tantalum dioxyfluoride (space group P4_2/mmc, tetragonal), ε_biax = -0.8% in the (100) plane | DFT (LDA) | energy relative to the unstrained cell 3.753 meV/atom | mean in-plane stress, positive in tension -5.289 GPa